Computed values

When the reaction Ru(dmpd)2* → Ru(CH3C(CH)CHC(CH2)CH3)(dmpd)* + H* on Ru(0001) precovered with 7.5 O per nm² (1.59 nm² cell, dmpd: 2,4-dimethylpentadienyl) is calculated with optB88-vdW//rev-vdW-DF2 (remark: the same calculation in rev-vdW-DF2 missed its lab check on clean surfaces' barriers; any barrier to entering the layer is left out), the apparent activation energy relative to the gas-phase reactant is -0.80 eV. We ran HISS on interstitial hydrogen close to the interface between pseudomorphic In0.5Ga0.5As and InP(001) (3.1 Å into the In0.5Ga0.5As from interface 1, bonded to 1 As at charge +1, bonded to 1 Ga at charge -1, Fermi level at the VBM of In0.5Ga0.5As, against H2 molecules) (remark: one site in one model; its depth differs with its charge; not checked against measurements) and found that its formation energy (q = -1) is 2.40 eV. When a fluorine-for-oxygen substitution next to a zinc-for-gallium substitution in beta-Ga2O3 (charge +1, spin 1/2, on the Ga site with 4 O at a mean 1.84 Å and the O site with 3 Ga at a mean 1.91 Å, about C1 symmetry, nucleus: O with 2 Ga at 1.90 to 2.03 Å and 1 Zn at 1.96 Å, with the most spin) is calculated with HSE06, the isotropic hyperfine parameter a for ¹⁷O is -70.5 MHz, the axial component of the ¹⁷O hyperfine tensor, (A∥ − A_iso)/2 is -107 MHz, the nuclear quadrupole coupling constant of ¹⁷O is -8.89 MHz, the EFG asymmetry parameter η is 0.29, the ∫(ρ↑ − ρ↓) dV over the atom's Voronoi cell is 0.679 electrons and the spin-up minus spin-down s occupation in the atom's PAW sphere is 0.013 electrons. When an O vacancy with added H near the interface of Al2O3 on InP(001) terminated by In (0.1 Å into the amorphous Al2O3 from interface 1, the upper cation-terminated (001) face of InP against Al2O3) is calculated with HISS (remark: one site in one model; includes a wider rearrangement of the stack; a lower structure may be missing; the passivant doesn't stay bonded at the defect; a nearby site is lower; a lower state of another sort isn't counted; not checked against measurements), the energy gain upon attaching an isolated hydrogen atom with the electron chemical potential at the VBM of InP is 5.02 eV. When a rhodium-for-gallium substitution in wurtzite GaN (P63mc, #186) (charge +1, spin 1/2, about C1 symmetry, nucleus: Ga with 4 N at 1.93 to 1.98 Å, 3.25 Å from the atom with the most spin) is calculated with DD-PBE0 on HSE06 geometries, the e²qQ/h for ⁶⁹Ga is 12.7 MHz and the ∫(ρ↑ − ρ↓) dV over the atom's Voronoi cell is 0.007 electrons. We ran HSE06 on interstitial H near the interface of Al2O3 on cation-terminated In0.5Ga0.5As(001) (0.4 Å into the amorphous Al2O3 from interface 1, the upper cation-terminated (001) face of In0.5Ga0.5As against Al2O3, bonded to 1 O at charge +1, bonded to 1 In at charge -1) (remark: one site in one model) and found that its net spin magnetic moment in charge state +1 is 0.00 μB, its H–O bond length, the shortest bond of the H atom, in charge state +1 is 0.973 Å and its IAO charge of the H atom, charge state +1 is 0.38 e. We ran ωB97M-V/SMD//B3LYP-D4 on water attack on the SiN_x model cluster Si(OH)3-NHSiH3 in the aqueous phase with rupture of the Si–N bond (1 additional explicit water molecule(s), neat water, associative pathway) (remark: this method missed its lab check; ωB97M-V's Si-N barriers are far below those from measured etch rates) and found that its Gibbs free energy barrier at 25 °C (largest rise from the reactants or any preceding minimum) is 98.7 kJ mol⁻¹ and its decadic logarithm of the Eyring–Polanyi rate per bond in s⁻¹ at 25 °C in neat water is -4.5. We ran HSE06 on a lanthanum-for-hafnium substitution next to a lanthanum-for-hafnium substitution in polar orthorhombic HfO2 (Pca21, #29) (charge -1, spin 1/2, about C1 symmetry, nucleus: Hf with 7 O at 1.99 to 2.23 Å, 2.2 Å from the atom with the most spin) (remark: this charge is never the stable one; the defect's images may have set the spin's place; the electron may be partly the host's own) and found that its ∫(ρ↑ − ρ↓) dV over the atom's Voronoi cell is -0.018 electrons, its spin-up minus spin-down s occupation in the atom's PAW sphere is -0.001 electrons, its N_p↑ − N_p↓ in the atom's PAW sphere is -0.001 electrons and its d-projected spin magnetization within the atom's PAW sphere is -0.018 electrons. When an extra Au atom in amorphous Ni50Ta50 (relaxed from the largest voids, mean over sites) is calculated with r2SCAN (remark: not checked against measurements; a learned potential made the glass), the solution energy with respect to elemental bulk Au is 0.48 eV. When (V_O + H) near the interface of monolayer MoS2 with an overlying amorphous HfO2 film (1.1 Å into the a-HfO2 from interface 1) is calculated with r2SCAN+rVV10 (remark: one site in one model; one charge is only metastable; the passivant doesn't stay bonded at the defect; includes a wider rearrangement of the stack; a broken-symmetry spin state; the same calculation in HSE06 missed its lab check), the E_t − E_V (+1/0, ML MoS2) is 2.79 eV. We ran r2SCAN on Si3Ge (P-4m2) with Sb on 0.521% of the Si sites (1.9×10²⁰ cm⁻³) (ordered alloy, periodic array of neutral dopants, site beside 2 Si and 2 Ge, at the undoped r2SCAN lattice, site symmetry mm2, no spin-orbit coupling) (remark: not checked against measurements; another form is close in energy, and other methods may prefer it) and found that its rigid-band E_F − E_CBM of the pure host at equal electron concentration is 0.226 eV and its D(E_F) for rigid bands of the pure host at matched electron density is 2.1e+21 per eV per cm³. We ran HSE06 on r2SCAN geometries on Sb-site-doped AlSb (F-43m) with 5.4×10²⁰ O atoms per cm³ (3.12% of that sublattice) (supercell with periodic neutral dopants, lattice constants from r2SCAN+rVV10 for the undoped host, 3m site, no spin-orbit) (remark: not checked against measurements; one dopant per cell can't show mixed charge states) and found that its number of mobile carriers per dopant in the bands of the host is 0.00. We ran HSE06-D3(BJ)//r2SCAN+rVV10 on the reaction O-InMe2* + OH → O-InMe(OH)* + Me (ligand's substitution by a radical; following O-H* + InMe3 → O-InMe2* + CH4; the grafted In is bonded to one O and one OH of the surface) on α-cristobalite SiO2(101) with 4.9 single silanols per nm² (1.63 nm² cell) (remark: not checked against measurements; no saddle was found; the barrier from the intact adsorbed state is unknown) and found that its overall barrier height including desorption, max(E_j − E_i) over all states i and later states j is 0.27 eV. When gaseous SiHClI2 (name: chlorodiiodosilane) is calculated with binary-encounter-Bethe (BEB) theory on G0W0 levels//ωB97X-D3(BJ) (remark: not checked against measurements), the total electron impact ionisation cross-section at 70 eV is 17.4 Å², the total electron impact ionisation cross-section at 100 eV is 16.0 Å², the total electron impact ionisation cross-section at 200 eV is 11.7 Å², the total electron impact ionisation cross-section at 500 eV is 6.41 Å² and the total electron impact ionisation cross-section at 1000 eV is 3.78 Å². When an O atom (bonded to 2 Ga and 1 Zn; 2.35 Å from the defect) at interstitial H (charge -1; as H on metal; nearest metals Ga at 1.6 Å, Ga at 2.0 Å, Ga at 2.5 Å, Ga at 3.1 Å and Zn at 3.4 Å) in Ga-Zn-O in the amorphous phase (Ga:Zn at. ratio 2:1) is calculated with HSE06 on r2SCAN geometries (remark: such values missed their lab check; a learned potential made the glass; usually not the lowest form at this charge), the ¹⁷O NMR quadrupolar coupling parameter C_Q is 5.37 MHz. We ran rev-vdW-DF2 on the band of the Ti-Cl stretch of Cl bonded to Mo and Ti (one mode per cell) at the reacting site before the step TiCl2* → TiCl* + Cl* (earlier: TiCl4 dissociates at its bond to Cl, then the fragment gives Cl to the face) on pristine Mo(110) slab (1.1 nm² surface cell) (remark: such values missed their lab check in r2SCAN+rVV10) and found that its ν̃_harm is 352 cm^-1.